First-principles data

| Compound | Case | Method | Remark | Result |
|---|---|---|---|---|
| Ti-site Y in amorphous TiSi | mean over sites | r2SCAN | not checked against measurements; a learned potential made the glass; sites were chosen for an easy hop of the host's atom | vacancy binding energy, Eb, with a neighbouring Ti vacancy (positive if attractive) 0.54 eV |
| the reaction SiH2Cl2* → SiH2Cl* + Cl* on Ni-terminated δ-Ni2Si(100) (axes b < a < c) precovered with 2.9 PF3 per nm² | 1.05 nm² cell | harmonic transition-state theory on r2SCAN+rVV10//rev-vdW-DF2 | the same calculation in rev-vdW-DF2 missed its lab check on clean surfaces' barriers; the layer rearranges into a higher form than its reference, and a lower one may exist; the barrier may be too low, as DFT didn't follow the whole path | lg(k_rev/s⁻¹) at 300 °C, site-normalised, unit coverages 2.1; common logarithm of the reaction probability per surface collision from the gas phase at 300 °C, layer blocking not included 0.0 |
| Rh(acac)(cod) adsorbed on Rh(211) precovered with 11.2 B per nm² | 1.78 nm² cell, acac: acetylacetonate, cod: 1,5-cyclooctadiene | rev-vdW-DF2 | this method missed its lab check on clean surfaces; the surface itself rearranges | E_ads (negative if bound) -2.99 eV |
| reaction Ru(chd)(CO)3* → Ru(chd)(CO)2* + CO* on Al/Ru-terminated RuAl(110) | chd: 1,3-cyclohexadiene | r2SCAN+rVV10//rev-vdW-DF2 | the same calculation in rev-vdW-DF2 missed its lab check; the barrier may be too low, as DFT didn't follow the whole path; the slab's lower magnetic state isn't used | activation energy from the adsorbed reactant 0.24 eV; apparent activation barrier, referenced to the gas-phase reactant -4.12 eV |
| amorphous indium-zinc oxide (1:5 In:Zn) | O atom (neighbours Zn at 1.91 Å (which has 4 O), Zn at 1.99 Å (5 O), In at 2.16 Å (6 O), In at 2.28 Å (5 O)), defect-free, quenched sample 5, 1 eV broadening, energy scale calibrated to ZnO's measured peak | LAK with a full core hole on r2SCAN geometries | such values missed their lab check; a learned potential made the glass | E_onset (O K-edge, σ = 0.25 Mb) 531.79 eV; centroid energy of the O K-edge absorption spectrum between 528 and 548 eV 538.68 eV; energy of the 1st of 3 peaks in the oxygen K-edge X-ray absorption spectrum 533.4 eV; E_peak (O K-edge XAS, 2nd of 3 peaks) 539.4 eV; hν at O K-edge XAS peak 3 of 3 541.9 eV |
| gas-phase abstraction Ru(MeCp)2 + O → Ru(cyclo[C(CH2)CHCHCHCH])(MeCp) + OH | - | ωB97X-D3(BJ) | - | q_Hirshfeld(Ru) in product 1 0.30 e; O-H distance (new bond, second product) 0.98 Å; Mayer bond order of the new O-H bond in the second product 0.99; net charge on O in the second product from Hirshfeld population analysis -0.17 e |
| rearranged form of bare monoclinic HfO2(001), then modified (O replaced by 2 F: 0.9 per nm²) | recoil ejection of HfF from the surface, kick along the outward normal to the group HfF as a whole with ligands that it shared with its neighbours, which has 5 Hf-O and 1 F-Hf bonds to the surface and whose Hf lies 1.20 Å below the highest atom, 1.06 nm² cell at 0 K, one trajectory after a recoil of 18.98 eV, the departing fragment being the kicked atoms with any ligands that hung on them, less any that have broken away | r2SCAN molecular dynamics | - | surface-ward force on the departing fragment at 13.65 fs 6.05 eV/Å; surface-ward force on the departing fragment at 24.95 fs 6.18 eV/Å; surface-ward force on the departing fragment at 39.68 fs 4.63 eV/Å; surface-ward force on the departing fragment at 55.91 fs 3.31 eV/Å; surface-ward force on the departing fragment at 73.56 fs 5.82 eV/Å; surface-ward force on the departing fragment at 95.94 fs 3.17 eV/Å |
| chlorine-passivated Si(111) surface with one Cl per outermost Si atom | O atom (bonded to 2 Si of the surface; one of 2 alike) of reacted RuO4 (split into ClO2Ru (with Cl from the slab, on Si) and 2 × O (on Si)), coverage 0.87 per nm² | r2SCAN ΔSCF on r2SCAN+rVV10 geometries | not checked against measurements; other products may be lower | O 1s binding energy shift relative to O bonded to Ru in gas-phase RuO4 -2.62 eV; initial-state contribution to the O 1s core-level shift relative to O bonded to Ru in gas-phase RuO4 -1.58 eV; final-state component ΔE_final of the O 1s shift from O bonded to Ru in RuO4 gas -1.04 eV |
| extra O atom at an interstitial site near the amorphous HfO2/amorphous InGaZnO4 interface | 0.8 Å into the amorphous HfO2 from interface 2, bonded to 1 Hf + 1 In + 1 O at charge 0, bonded to 3 Hf + 1 In at charge -2 | HISS | one site in one model; shallow levels aren't counted | stable charge state at the VBM of amorphous InGaZnO4 0.00 e; stable charge q with the Fermi energy at the amorphous InGaZnO4 conduction-band edge -2 e |
| a single B adatom on bare Ge(100), with buckled dimers (p(2×2)) | - | PBEsol | not checked against measurements; the adatom is metastable, as it's lower once it enters or rearranges the surface | adatom adsorption energy, E_ads = E(slab+atom) − E(slab) − E(atom) -4.206 eV |
| α-cristobalite SiO2(101) with a single-silanol density of 4.9 nm⁻² | reaction O-H* + La(iPrCp)3 → O-La(iPrCp)2* + iPrCpH (first ligand exchange), 1.63 nm² cell | HSE06-D3(BJ)//r2SCAN+rVV10 | crowded by its periodic images | calculated thin-slab Eg at the TS including surface states 3.94 eV |
| S-covered 4H-SiC(11-20) (bare starting surface, 14.9 S nm⁻²) | reaction 1/2 S2(g) → S(surface), 1.07 nm² cell | rev-vdW-DF2//r2SCAN+rVV10 | r2SCAN+rVV10 missed its lab check on metals; a rebuilt layer, which a real surface needn't reach | integral reaction energy at this coverage, averaged from zero coverage -1.39 eV; average reaction energy from 7.5 per nm² to this coverage -0.53 eV |
| O vacancy near the interface of the (001) face of monoclinic ZrO2 on amorphous SiO2 | 0.2 Å into the monoclinic ZrO2 from interface 1, total charge 0, reaction: the O vacancy + H2 → 2 H on its cations | HISS | one path at one site in one model; not checked against measurements | formation energy of the initial state from the neutral site and gas-phase H2 0.00 eV; apparent activation energy relative to the separated neutral site and gas-phase H2 0.72 eV; EFS − E(site⁰) − E(H2, gas) -1.18 eV |
| W-site Si in amorphous Ru46W28N26 | mean over sites | PBEsol on r2SCAN geometries | not checked against measurements; a learned potential made the glass; only 2 sites gave a value | substitution energy relative to bulk Si and bulk W 0.30 eV |
| gaseous RuCl2(CO)4 | name: tetracarbonyldichlororuthenium | G0W0@ωB97X-D3(BJ)//ωB97X-D3(BJ) | not checked against measurements | ionization energy of occupied level 13, counted from the highest, degenerate levels grouped 17.8 eV; ionization energy of occupied level 14, counted from the highest, degenerate levels grouped 20.2 eV; ionization energy of occupied level 15, counted from the highest, degenerate levels grouped 20.5 eV; ionization energy of occupied level 16, counted from the highest, degenerate levels grouped 23.4 eV; ionization energy of occupied level 17, counted from the highest, degenerate levels grouped 36.4 eV |
| gallium(III) nitride | (P_N–Ga_i) defect complex, in its lowest form at each charge | HSE06 | not checked against measurements | lowest eigenvalue of the elastic dipole tensor in charge state +3, with the Fermi level at the VBM (positive for lattice expansion) 30.7 eV; P2 (principal elastic dipole components ordered P1 ≤ P2 ≤ P3, positive = expansive), q = +3, EF = E_VBM 38.0 eV; largest principal value of the elastic dipole tensor in charge state +3 with the Fermi level at the VBM (positive for lattice expansion) 38.8 eV |